Computed values

2H-tungsten(IV) selenide, niobium-nitrogen pair (Nb_W–N_Se), 2H structure with measured lattice constants, Cs-symmetric defect in charge state -1
functional: RPBE
average distance between the defect N atom and 2 neighboring W atoms: 2.007 Å